DFT results

When Cd substituting for Al (Cd$_{\mathrm{Al}}$) in ZrZn$_2$Al (P4/mmm) (12.5% Cd doping) is calculated with PBEsol, the lattice parameter a is 4.024 angstrom, the lattice parameter c is 4.048 angstrom, the mean dopant–neighbour distance over the 12 closest atoms is 2.883 angstrom and the relative change in mean atomic volume is 1.039 %.

When Se substituting for P (Se$_{\mathrm{P}}$) in Hg$_2$PI (R3m) (25% Se doping) is calculated with PBE, the lattice parameter a is 4.503 angstrom, the lattice parameter c is 23.81 angstrom, the mean dopant–neighbour distance over the 4 closest atoms is 2.783 angstrom and the relative change in mean atomic volume is 1.721 %.

We ran PBE on ZrTa4C5 (Immm) and found that its lattice parameter a is 3.197 angstrom, its lattice parameter b is 4.508 angstrom, its lattice parameter c is 15.99 angstrom, its theoretical density is 12.61 g/cc, its average nearest-neighbour interatomic distance is 2.243 angstrom and its closest atom–atom distance is 2.234 angstrom.

As measured, BaTe (Fm-3m) has a = 7.004 Å (cubic, 298 K) and a density of 5.13 g/cm³ (298 K). When rock-salt BaTe (Fm-3m) is calculated with PBEsol, the lattice parameter a is 6.948 angstrom, the theoretical density is 5.247 g/cc, the average nearest-neighbour interatomic distance is 3.474 angstrom and the closest atom–atom distance is 3.474 angstrom.